magnesium iridium phosphide (MgIrP) (P21/c) by PET-MAD-S 1.6 (machine-learned potential) -> E_f -0.70 eV atom⁻¹
yttrium scandium silicide (YScSi) (I4/mmm) by PBEsol -> lowest optical phonon frequency at Γ (imaginary shown as negative) 111.2 cm⁻¹
ZrHf3Se7Te (P3m1), neutral vacant Hf site (site 2 of 3), 36-atom cell, from the pure elements by r²SCAN (remark: doubtful: it includes the strain energy of another functional's geometry) -> defect formation enthalpy ΔH_f 8.12 eV
Pd-Ag compound Pd4Ag (R-3m), (10-11) facet, 7.1 Å film by BEEF-vdW -> D(E) averaged from about 0.2 eV below to about 0.2 eV above E_F 1.787 states/eV per atom
ThCr2Si2-type Rh2SrAs2, (100) facet, 6.0 Å film by LDA -> calculated bandgap 0.00 eV
Mn2Ga2Se5 (P-3m1), sheet, 2 layers by r2SCAN+rVV10 (remark: not the ground state) -> D(E) averaged from about 0.2 eV below to about 0.2 eV above E_F 0.058 states/eV per atom, maximum local spin moment 4.524 μB
barium manganese cobalt phosphide (BaMnCoP2) (I-4m2), (100) facet, 7.6 Å film by r²SCAN (remark: doubtful) -> mean nearest-neighbour distance 2.416 angstrom, slab thickness d between the centres of the outermost atoms 6.553 angstrom, shortest interatomic distance 2.129 angstrom
GaCd2AgS2Se2 (Cm), Te at the Se position (next to 3 Cd and 1 Ga), 1 in 8 by r²SCAN -> lattice constant a 15.24 angstrom, unit cell dimension b 4.086 angstrom, lattice constant c 7.319 angstrom, ⟨d⟩ from the doped site to its 4 NNs 2.751 angstrom, change in average atomic volume 1.619 %
ZnSiO3 (R3m), (11-20) facet, 7.8 Å film by PBEsol -> calculated minimum direct band gap 2.879 eV
Li2MgTiO4 (I-4m2), (100) surface, 4.0 Å film by MACE-MPA-0 (machine-learned potential) -> specific surface energy 0.52 J/m²
Sc-Ag-Zn compound ScAgZn2 (F-43m), (110) facet, 11.3 Å film by MS-B86bl (remark: doubtful: it includes the strain energy of another functional's geometry) -> specific surface energy 1.18 J/m²
FeCoAs4 (P2/m) by AM05 -> spin polarization around the Fermi energy 11.19 %, maximum local spin moment 0.240 μB
Pd-Ag-Zn compound Pd8AgZn2 (C2/m), (100) facet, 19.6 Å film by r2SCAN+SOC (remark: doubtful: it includes the strain energy of another functional's geometry) -> specific surface energy 1.69 J/m²
La-Cu-Zn compound La5Cu4Zn (P4/mmm), (101) facet, 7.1 Å film by HSE06 (remark: doubtful: it includes the strain energy of another functional's geometry) -> specific surface energy 1.01 J/m²
Ca-La-Cu compound CaLa2Cu3 (P4/mmm), Ce at the La position, 1 in 8 by rMS-RPBEl (remark: doubtful: it includes the strain energy of another functional's geometry) -> substitution energy 0.25 eV
IrGa4Al (I4/mcm) by SCAN -> calculated bandgap 0.00 eV